With r2SCAN meta-GGA, we obtain for Cr as a dilute alloying solute in rhombohedral V2TaC2 [R-3m] a solution energy of Cr of 0.68 eV, a Cr dissolution enthalpy under solute-saturated conditions of 0.68 eV and a Cr-induced volume change per dopant atom of -0.1 Å³.